DFT results

With transition-state theory on rev-vdW-DF2//r²SCAN+rVV10, we obtain for the reaction C4H12NSi* → CH3* + C3H9NSi* at a full inhibitor layer of bis(dimethylamino)dimethylsilane (bound by SiMe2(NMe2)2 → SiC4H12N* + C2H6N*; 1.3 per nm²) on pristine W(110) (1.48 nm² cell) (remark: r2SCAN+rVV10 missed its lab check on layers' densities and losses; the products may lie far above their lowest places; with estimated vibrations) a log10 of the rate constant of the reverse reaction in s⁻¹ at 250 °C of 10.5. With rev-vdW-DF2//r²SCAN+rVV10, we obtain for the reaction O-H* + ZrCp(NMe2)3 → O-Zr(C5H5)(NMe2)2* + HNMe2 (ZrCp(NMe2)3 = (cyclopentadienyl)tris(dimethylamido)zirconium) at a full inhibitor layer of butanethiol (bound by BuSH + OH* → C4H9S* + H2O; 3.3 per nm²), less one molecule per cell, on amorphous HfO2 with 6.7 OH/nm² (1.19 nm² cell) (remark: not checked against measurements; one patch of a glass that a learned potential made) a reaction energy with the products still adsorbed, referenced to the separated reactants of -1.18 eV. With ωB97M-V//r²SCAN+rVV10, we obtain for the reaction Hf(OtBu)4 → Hf(OtBu)3* + OtBu* (Hf(OtBu)4 = tetrakis(tert-butoxo)hafnium) on bare amorphous Al2O3 surface (1.11 nm² cell) (remark: not checked against measurements; one patch of a glass that a learned potential made) a reaction energy with the products still adsorbed, referenced to the separated reactants of -5.10 eV. With r²SCAN+rVV10, we obtain for the reaction [C4H9S]* + Co(CO)3(NO) → [C4H9S]Co(CO)2(NO)* + CO at a full inhibitor layer of butanethiol (bound by BuSH → C4H9S* + ½ H2; 6.1 per nm²), less one molecule per cell, on pristine Cu(111) (1.48 nm² cell) (remark: not checked against measurements) a reaction energy with the products still adsorbed, referenced to the separated reactants of 0.53 eV and a reaction energy including product desorption, relative to the separated reactants of 0.59 eV.